Computed values

Crystal & Space group & System & Method & Remark & Result & observed \\
\hline
Zr$_2$N$_2$O & I4/mmm, No. 139 & -0.8% biaxial strain in the (001) plane & DFT-HSE06 & - & calculated band gap 2.8 eV & - \\
ZrTiZnN & P2/m, No. 10 & - & r2SCAN+rVV10 & - & formation energy -1.1 eV/atom & - \\
ZrAuRh & I4mm & - & DFT-PBEsol & - & density of states within about 0.2 eV of the Fermi level 0.649 states/eV per atom; mean Fermi velocity 2.961 10⁵ m/s; elastic constant C11 193.6 GPa; elastic constant C12 208.0 GPa; elastic constant C13 134.2 GPa; elastic constant C33 263.6 GPa & - \\
anatase TiO2 & I41/amd & -2% biaxial strain in the (100) plane & DFT-HSE06 & - & calculated band gap 3.6 eV & unstrained TiO2 (anatase, I41/amd): band gap 3.25 eV \\
BaSrPtBr & P2$_1$/m, No. 11 & - & DFT-PBEsol & - & density of states within about 0.2 eV of the Fermi level 0.379 states/eV per atom; shear modulus (Hill average) 14.48 GPa; Young's modulus (Hill average) 37.95 GPa; Poisson's ratio (Hill average) 0.311; longitudinal speed of sound in a polycrystal 2.812 km/s; transverse speed of sound in a polycrystal 1.473 km/s & - \\
AgNi$_2$Si & I4/mcm, No. 140 & - & DFT-PBEsol & - & density of states within about 0.4 eV of the Fermi level 0.505 states/eV per atom & - \\
AuIn$_3$As$_2$Te$_2$ & P$\bar{4}$m2, No. 115 & at 2 GPa & HISS & - & calculated smallest direct gap 0.369 eV & - \\
Mg$_3$Sc$_4$Zr & P4/mmm, No. 123 & - & DFT-PBEsol & without LO-TO splitting & highest zone-center phonon frequency 260 cm-1 & - \\